r2SCAN+D3(BJ) run on tetragonal SnTeS (P42mc) finished: cell volume per atom = 31.0 Å³ per atom